Ru2Co4Ni in R3m by MACE-MPA-0 (machine-learned potential) => ΔH$_{f}$ 0.16 eV atom⁻¹